First-principles data

Calculations on the band of the rock of BH2 bonded to Si (one mode per cell) at the reacting site after the step BH3(g) → BH2* + H* (at an adatom and the nearest rest atom (bare Si and bare Si)) on clean Si(111)-2×2 with adatoms (cell covering 1.5 square nanometres) with r2SCAN+rVV10 (remark: not checked against measurements; this method's intensities are noisy on Si and Ge, and weak ones by twofold or more; the product may have lower forms) yield an infrared band strength per cell for out-of-plane polarisation of 0.0 km/mol.
Calculations on H adatom on the Mo(110) surface with an initial C areal density of 5.3 nm⁻² (1.12 nm² of surface per periodic cell) with rev-vdW-DF2 (remark: the surface itself rearranges; the layer rearranges into a lower form than its reference) yield a closest H(ads)–Mo(surf) contact of 1.92 angstrom.
Calculations on a Zn atom (bonded to 4 O; 2.36 Å from the defect) at interstitial H (charge -1; as a hydroxyl; nearest metals Zn at 2.4 Å, Zn at 2.4 Å, In at 2.7 Å, In at 2.7 Å and Ga at 2.7 Å) in amorphous phase of In-Ga-Zn-O with 5:1:3 cation stoichiometry with HSE06 on r2SCAN geometries (remark: such values missed their lab check; a learned potential made the glass; it may ionize in a larger cell; metals trap two of the electrons, and in HSE06 such forms are almost never as stable as charge +1) yield a ⁶⁷Zn C_Q of -26.4 MHz.
Calculations on a Ga atom (bonded to 5 O at 1.88 to 2.29 Å) in low-density amorphous structure of InGaZnO₄ at 5.53 grams per cubic centimetre (sample 4, generated by quenching, no defect introduced) with r2SCAN (remark: such values missed their lab check; a learned potential made the glass) yield a ⁷¹Ga quadrupolar coupling constant C_Q of 6.6 MHz and a quadrupole asymmetry parameter η of 0.55.
With transition-state theory on r2SCAN-D4//PBE0-D3(BJ), we obtain for the gas-phase reaction Sn(iPr)(NMe2)3 + NH3 → Sn(iPr)(NH2)(NMe2)2 + HNMe2 (remark: not checked against measurements; the barrier from the reactants' complex may be much higher) a log10 k_eff (s⁻¹) per molecule at 100 Pa co-reactant pressure and 200 °C of -1.7, a log10 k_eff (s⁻¹) per molecule at 100 Pa co-reactant pressure and 300 °C of -0.9 and a log10 k_eff (s⁻¹) per molecule at 100 Pa co-reactant pressure and 400 °C of -0.4.
Calculations on an N atom (in C4H12HfN2; bonded to 2 C and Hf, and to Hf of the surface) of the adsorbed product of the step O-H* + O-Hf(NMe2)3* → (O)2Hf(NMe2)2* + HNMe2 (earlier: Hf(NMe2)4 binds at O-H and loses NMe2 as HNMe2) on hydroxylated m-HfO₂(-111) slab with 2.3 singly coordinated and 2.3 bridge-bonded OH groups per nm² of surface (surface concentration Γ = 0.76 nm⁻²) with r2SCAN on r2SCAN+rVV10 geometries (remark: the product may have lower forms) yield a Bader atomic charge q(N) in the electronic ground state of -1.29 e, a Q_Bader of N (final state, incl. core-hole charge) of -1.21 e and a ΔN_Bader of the adsorbate (core-hole state minus ground state, overestimates charge transfer) of 0.25.
Calculations on the reaction N-H* + Mo(NtBu)2(NMe2)2 → N-Mo(NtBu)2(NMe2)* + HNMe2 (Mo(NtBu)2(NMe2)2 = bis(tert-butylimido)bis(dimethylamido)molybdenum) at a full inhibitor layer of butanal (bound by butanal → C4H8O*; 0.9 per nm²) on amorphous Si₃N₄ with 4.3 NH₂ and 4.3 NH per 100 Å² of surface (surface cell area 1.16 nm², p = 10 Pa) with transition-state theory on ωB97M-V//r2SCAN+rVV10 (remark: not checked against measurements; crowded by its periodic images; its edge-sharing tetrahedra may be unusually reactive; one patch of a glass that a learned potential made; the slab has a lower form; with estimated vibrations) yield a base-10 logarithm of the per-site net rate in s⁻¹ at 150 °C, assuming no competing reactions of 0.0, a base-10 logarithm of the per-site net rate in s⁻¹ at 250 °C, assuming no competing reactions of -0.7 and a base-10 logarithm of the per-site net rate in s⁻¹ at 350 °C, assuming no competing reactions of -1.3.
Calculations on the homogeneous gas reaction in which MoO₂Cl₂ and SiH₂I₂ swap ligands to yield MoO₂ClI and SiH₂ClI with PW6B95-D3(BJ)//ωB97X-D3(BJ) (remark: not checked against measurements) yield a ΔH‡(298 K) relative to separated reactants on the singlet surface of 81.3 kJ/mol.
Calculations on the reaction GaCl₂Br(g) + e⁻ → GaClBr⁻(g) + Cl(g) with CCSD(T)//ωB97X-D3(BJ) (remark: not checked against measurements) yield a thermodynamic threshold (T = 0 K) of 0.99 eV.
With LAK ΔSCF on r2SCAN geometries, we obtain for a Pt atom (bonded to 9 Pt at 2.66 to 2.87 Å; in the electrode's outer plane) in a stack of monoclinic HfO2(010) between Pt(111) electrodes (remark: atoms' shifts narrowly missed their lab check; one small model of the interface) a XPS binding-energy shift of Pt 4f referenced to the average line in the electrode's interior of -0.09 eV.
With r2SCAN on r2SCAN+rVV10 geometries, we obtain for 2H-WSe2 (P63/mmc) with P on 1.56% of the Se sites (5.0×10²⁰ cm⁻³) (bulk layered crystal, periodic array of neutral dopants, at the undoped r2SCAN+rVV10 lattice, no spin-orbit coupling) (remark: the same calculation in HSE06 missed its lab check) a m*_opt along c (rigid-band model of the undoped host at the same hole density) of 1.22 mₑ and a m_opt,⊥c of the pristine host under rigid-band hole doping to the same carrier concentration of 0.778 mₑ.
Calculations on Al1 Ni1 (Pm-3m) (under uniaxial tension along [110], all other stress components relaxed) with r2SCAN yield a length of the most stretched Ni–Al bond at 0% tensile strain of 2.477 angstrom, a length of the most stretched Ni–Al bond at 1% tensile strain of 2.488 angstrom, a length of the most stretched Ni–Al bond at 2.5% tensile strain of 2.506 angstrom, a length of the most stretched Ni–Al bond at 5% tensile strain of 2.537 angstrom and a length of the most stretched Ni–Al bond at 7.5% tensile strain of 2.571 angstrom.
Calculations on polar orthorhombic ZrO₂ with Ge substituting for 6.25% of the cations ((111) thin film under -1% epitaxial strain, equal biaxial, one Zr₃₀Ge₂O₆₄ SQS supercell, single-domain, Cartesian 1 along the longest lattice vector of the polar cell, 3 along +P with fluorite as the zero of polarization) with r2SCAN (remark: not checked against measurements) yield an out-of-plane d33,f of a substrate-clamped film of -6.78 pm/V.
With r2SCAN, we obtain for an unsupported nanowire of diameter 1.06 nm with its axis along [111], made of Rh (Fm-3m) (longitudinal transport at 300 K, 42 atoms per period, from projections onto atom-centered spheres) (remark: magnetic here, unlike the bulk, perhaps spuriously; functionals differ widely on its moments; the k-mesh may miscount a channel) a G_undercoordinated/G_total (ballistic) of 74.0 %.
Calculations on H_P in single-layer phosphorene without substrate with HSE06 (remark: such sites, shapes and spins missed their lab check) yield a N_↑ − N_↓ (q = 0) of 0.0 Bohr magnetons, a minimum H–P distance for defect charge 0 of 1.42 angstrom, a Bader charge on H (q = 0) of -0.47 e, a N_↑ − N_↓ (q = -1) of 1 Bohr magnetons, a minimum H–P distance for defect charge -1 of 1.42 angstrom and a Bader charge on H (q = -1) of -0.45 e.
With PBEsol, we obtain for zinc blende AlN with B on 12.5% of the cation sites (stress-free, one quasi-random Al42B6N48 cell) (remark: not checked against measurements) a cell length a of 4.285 angstrom.